Simulation summary

HfO2(-111) (monoclinic, hydroxylated, 2.3 terminal OH nm⁻² + 2.3 bridging OH nm⁻²), C atom (in C12H14Hf; bonded to 3 C and Hf; C-C 1.41 to 1.49 Å, C-Hf 2.61 Å) of the adsorbed product of the step O-H* + O-Hf(MeCp)2(OMe)* → (O)2Hf(MeCp)2* + MeOH (earlier: Hf(MeCp)2Me(OMe) binds at O-H and loses Me as CH4), surface concentration Γ = 0.76 nm⁻² | PBEsol ΔSCF on r2SCAN+rVV10 geometries (remark: not checked against measurements; the product may have lower forms) | core-level C 1s binding-energy shift (relative to C bonded to 3 C and Hf in gaseous Hf(MeCp)2Me(OMe)) 0.04 eV